Simulation summary

[PET-OMAD-S (machine-learned potential)] HgZnS2 (R3m): mean lattice thermal conductivity at 300 K = 2.235 W/(m K), lattice thermal conductivity across the c axis at 300 K = 2.476 W/(m K), lattice thermal conductivity along the c axis at 300 K = 1.754 W/(m K), mean lattice thermal conductivity at 300 K with a single isotope of each element = 2.273 W/(m K)
[PET-OMat-S (machine-learned potential)] AsO₂ (C2/c): mean lattice thermal conductivity at 300 K = 5.695 W/(m K), mean lattice thermal conductivity at 300 K with a single isotope of each element = 5.696 W/(m K)
[r2SCAN meta-GGA] Mg2Zn3O5 (I-4m2), -3% biaxial strain in the (001) plane: mean lattice thermal conductivity at 300 K = 29.90 W/(m K), lattice thermal conductivity across the c axis at 300 K = 35.23 W/(m K), mean lattice thermal conductivity at 300 K with a single isotope of each element = 32.20 W/(m K)
[r2SCAN meta-GGA] LiCa₄B₃N₆ (Im3̄m): mean lattice thermal conductivity at 300 K = 4.946 W/(m K), mean lattice thermal conductivity at 300 K with a single isotope of each element = 5.005 W/(m K)
[PET-OMAD-S (machine-learned potential)] chalcopyrite MgSiP2 (I-42d): mean lattice thermal conductivity at 300 K = 15.64 W/(m K), lattice thermal conductivity across the c axis at 300 K = 16.04 W/(m K), lattice thermal conductivity along the c axis at 300 K = 14.86 W/(m K), mean lattice thermal conductivity at 300 K with a single isotope of each element = 15.92 W/(m K)
[r2SCAN meta-GGA] Li3SbSe4 (P-43m): mean lattice thermal conductivity at 300 K = 1.547 W/(m K), mean lattice thermal conductivity at 300 K with a single isotope of each element = 1.569 W/(m K)
[r2SCAN meta-GGA] Mg₃ZnO₄ (Cmmm), at 2 gigapascals: mean lattice thermal conductivity at 300 K = 22.57 W/(m K), mean lattice thermal conductivity at 300 K with a single isotope of each element = 23.63 W/(m K)
[r2SCAN+D3(BJ)] CdI2-type HfS₂: mean lattice thermal conductivity at 300 K = 13.91 W/(m K), lattice thermal conductivity across the c axis at 300 K = 19.39 W/(m K), mean lattice thermal conductivity at 300 K with a single isotope of each element = 14.02 W/(m K)